Computed values

## IrRhCuSi (F-43m)
DFT (LDA) results
near-Fermi-level density of states (DOS, window half-width ≈ 0.4 eV): 0.427 states/eV per atom

## Zr2Ru12Si7 (P-6), hafnium-on-zirconium substitution (18-fold site), 1 out of 4
DFT (PBEsol) results
near-Fermi-level density of states (DOS, window half-width ≈ 0.4 eV): 0.799 states/eV per atom

## TiPd2Cd (P4/mmm)
DFT (r2SCAN) results
near-Fermi-level density of states (DOS, window half-width ≈ 0.4 eV): 0.839 states/eV per atom

## Mg4Sc6HfZr (I4/mmm)
DFT (PBEsol) results
near-Fermi-level density of states (DOS, window half-width ≈ 0.4 eV): 1.119 states/eV per atom
shear modulus (VRH average): 33.81 GPa
Young's modulus (Voigt–Reuss–Hill average): 84.70 GPa
highest Γ-point phonon frequency of the simulation cell: 254.6 1/cm
ΔE_mix vs. P4/mmm Mg2Sc3Hf and P4/mmm Mg2Sc3Zr: 0.498 meV per atom
Poisson's ratio (Voigt–Reuss–Hill average): 0.253

## TaMoS2Se2 (P3m1)
TASK results
near-Fermi-level density of states (DOS, window half-width ≈ 0.4 eV): 0.320 states/eV per atom

## Ni5GeAs (P4/mmm), neutral nickel monovacancy (10-fold site), periodic cell with 28 atoms
DFT (r2SCAN) results
near-Fermi-level density of states (DOS, window half-width ≈ 0.4 eV): 0.525 states/eV per atom

## Ni5CuGe2 (Pbam), aluminum-on-germanium substitution, 1 out of 8
DFT (PBEsol) results
near-Fermi-level density of states (DOS, window half-width ≈ 0.4 eV): 0.465 states/eV per atom

## cubic Laves phase TaCr2, manganese-on-tantalum substitution, 1 out of 8
LAK results
near-Fermi-level density of states (DOS, window half-width ≈ 0.4 eV): 0.707 states/eV per atom
spin polarisation of the electronic states near the Fermi level: 5.91 %
M_tot per cell: 4.463 μ_B
largest local magnetic moment (spin contribution): 3.662 μ_B